## magnesium oxide [#225]
HSE06 results
calculated Eg: 6.56 eV
expt.: band gap 7.7 eV (rock salt)

## Sn₇PbBe₈As₁₂P₄ [#1], (021) slab
r²SCAN results
γ_surf: 0.89 J/m²

## LiUO₅B [#14]
HSE06 results
calculated min. direct gap: 3.98 eV

## Mg3MnO4 [Cmmm]
r2SCAN+U results
calculated min. direct gap: 3.06 eV

## RuIr3 [I4/mmm], (112) surface
r²SCAN results
work function φ: 5.40 eV

## Ba₄SbAsO [#107]
r2SCAN+rVV10 results
mean atomic volume: 34.5 Å³/atom

## Sc2BiS [Pnma]
r²SCAN results
shear modulus G: 48 GPa
Young's modulus: 119 GPa

## ZnPt₅Mn₂ [#55], neutral vacant manganese site, Mn-rich limit
r²SCAN results
defect formation enthalpy ΔHf: 2.66 eV

## TiLa₁₅Ba₈O₃₂ [#12], (110) slab
r²SCAN results
remark: may be polar
γ_surf: 0.69 J/m²

## D019 Co3Pt [P63/mmc]
r²SCAN results
shear modulus G: 97 GPa
Young's modulus: 255 GPa

## TlBO₃ [#167]
HSE06 results
formation energy from the elements: -1.57 eV/atom

## cesium monoantimonide [#19], (011) slab
r2SCAN+rVV10 results
γ_surf: 0.21 J/m²

## Ba2MgTeO6 [Fm-3m]
HSEsol results
formation energy from the elements: -2.45 eV/atom

## PdK₂S₂ [#71]
r2SCAN+rVV10 results
mean atomic volume: 23.6 Å³/atom

## Cu₂AgAsS₄ [#121], (001) slab
r²SCAN results
ionization potential: 5.23 eV

## In₂Nb₅ [#12]
r²SCAN results
density: 8.66 g/cm3
E_compound − E_competing phases: 56 meV/atom
cohesive energy (E_coh): 5.31 eV/atom
electronic density of states at the Fermi level N(EF): 0.88 per eV per atom

## Zr₆As₂O [#12]
r²SCAN results
formation energy from the elements: -1.33 eV/atom

## Mn₃BaO₆ [#5]
r²SCAN results
shear modulus G: 51 GPa
Young's modulus: 134 GPa

## Co₂NdB₂ [#139], (001) slab
learned potential, on a structure that it relaxed and DFT didn't results
adsorption energy of CO predicted by a machine-learned interatomic potential on its own optimized structure, with no DFT optimization: -1.51 eV

## Zr₅Pb₄BaO₁₅ [#8]
r²SCAN results
mean atomic volume: 14.8 Å³/atom

## Ti6CO2 [P-31m], interstitial N
r²SCAN results
Eb of one added N atom: 3.71 eV
lattice volume expansion due to a single nitrogen interstitial: 2.5 Å^3
Δμ_tot of the cell upon incorporation of a single N atom: 0.00 Bohr magnetons

## GeAs₂Se₄ [#166], hydrogen interstitial
the study of a defect (r2SCAN+rVV10, against HSE06's band edges) results
ΔEf of the defect at midgap under optimal growth conditions for its formation: 0.91 eV

## Al₂GaN₃ [#36]
r²SCAN results
formation energy from the elements: -1.30 eV/atom

## AuBiS₂ [#11]
r2SCAN+rVV10 results
density: 6.91 g/cm3
E_compound − E_competing phases: 87 meV/atom
cohesive energy (E_coh): 3.35 eV/atom

## Pb6IrO12 [R-3]
PBEsol results
formation energy from the elements: -0.96 eV/atom

## ScSbTe₃ [#62]
r2SCAN+rVV10 results
density: 5.62 g/cm3
E_compound − E_competing phases: 24 meV/atom
cohesive energy (E_coh): 3.67 eV/atom

## CoFe₄Sm [#187], (112̄0) slab
r²SCAN results
γ_surf: 1.95 J/m²

## H-type lanthanum disilicate, (001) slab
r²SCAN results
γ_surf: 0.79 J/m²

## Tb2PbO [P4/nmm]
vdW-DF-cx results
mean atomic volume: 22.1 Å³/atom

## YLa₃O₆ [#148]
HSE06 results
calculated min. direct gap: 5.41 eV

## AgSn2Sb3 [Immm], (001) surface
r²SCAN results
work function φ: 4.48 eV

## copper(II) iodate [#4]
r2SCAN+U results
bulk modulus: 37 GPa